Calculated properties

(110)-oriented ZrGe$_2$O$_6$ surface (C2/c, #15), outermost layer GeO$_2$, subsurface O / r²SCAN / filled surface-state level above E$_v$: 0.24 eV / unoccupied surface-state position below the conduction band edge: 0.41 eV / azimuthally averaged tensile surface stress: 1.5 N/m
(10$\bar{1}$2)-oriented AlSiSe$_3$ surface (P$\bar{3}$1m, #162), outermost layer a half-occupied layer of Se, subsurface a half-occupied layer of Se, AlSi, a half-occupied layer of Se and 2 Se / r2SCAN+rVV10 / filled surface-state level above E$_v$: 0.12 eV / azimuthally averaged tensile surface stress: 0.2 N/m
fluoralforsite (Ba$_5$(PO$_4$)$_3$F), (0001) slab, outermost layer a half-occupied layer of Ba, subsurface 3 O / r²SCAN / filled surface-state level above E$_v$: 0.17 eV / azimuthally averaged tensile surface stress: 0.3 N/m
(100)-oriented Na$_2$S$_2$O$_7$ surface (P$\bar{1}$, #2), outermost layer a half-occupied layer of O, subsurface a half-occupied layer of O and O / r²SCAN / filled surface-state level above E$_v$: 0.35 eV / azimuthally averaged tensile surface stress: 0.7 N/m
(110)-oriented GaAlTeO$_6$ surface (P4$_2$nm, #102), outermost layer 3 O, subsurface Ga$_2$Al$_2$Te$_2$O$_6$ / r²SCAN / filled surface-state level above E$_v$: 1.14 eV / unoccupied surface-state position below the conduction band edge: 1.00 eV / azimuthally averaged tensile surface stress: 0.9 N/m
α-C2SH (Ca$_2$SiO$_3$(OH)$_2$), (100) slab, outermost layer H, subsurface O, O (out of SiO), Si (out of SiO), Ca, O, OH and O / r²SCAN / filled surface-state level above E$_v$: 0.46 eV / unoccupied surface-state position below the conduction band edge: 0.51 eV / azimuthally averaged tensile surface stress: 0.2 N/m
sanbornite (BaSi$_2$O$_5$), (100) slab, outermost layer Ba, subsurface 2 O / r²SCAN / filled surface-state level above E$_v$: 0.20 eV / azimuthally averaged tensile surface stress: -0.1 N/m
(001)-oriented Ba$_2$La(CO$_3$)$_3$F surface (P2$_1$/m, #11), outermost layer O, subsurface C / r²SCAN / filled surface-state level above E$_v$: 0.57 eV / azimuthally averaged tensile surface stress: -0.2 N/m